β-W(110)/hexagonal NbN(10-10) junction
functional: r2SCAN+rVV10
work of separation: 4.20 J m-2
shortest film–substrate distance: 1.94 Å
Φ(W) − Φ(NbN): -0.872 eV

L10 MnPt(110)/orthorhombic YCuS2(101) junction
functional: r2SCAN+rVV10
remark: this method failed a lab check: work of separation
work of separation: 1.66 J m-2

Cmc21 K2S3(110) on P42/mnm TiO2(100)
functional: r2SCAN+rVV10
work of separation: 0.455 J m-2
shortest film–substrate distance: 2.52 Å
interface dipole: -1.86 eV

tetragonal BaTiO3(210)/chalcopyrite AgInTe2(110) junction, lattice match 2
functional: r2SCAN+rVV10
work of separation: 0.766 J m-2
shortest film–substrate distance: 2.09 Å
interface dipole: -1.32 eV

Cmc21 Si2N2O(010) on P63/mmc AgCoO2(0001)
functional: r2SCAN+rVV10
work of separation: 1.71 J m-2
shortest film–substrate distance: 2.12 Å
interface dipole: 0.904 eV

rhombohedral Ti2O3(01-12)/β-Ta2N(10-10) junction
functional: r2SCAN+rVV10
work of separation: 3.67 J m-2
shortest film–substrate distance: 2.06 Å
Φ(Ti2O3) − Φ(Ta2N): -1.46 eV

tetragonal MgF2(100)/orthorhombic GeSe(100) junction
functional: r2SCAN+rVV10
work of separation: 0.213 J m-2
shortest film–substrate distance: 2.94 Å
interface dipole: 0.0352 eV

cubic RbH(110)/cubic MgAl2O4(110) junction, lattice match 2
functional: r2SCAN+rVV10
work of separation: 0.943 J m-2
shortest film–substrate distance: 1.68 Å
interface dipole: -1.99 eV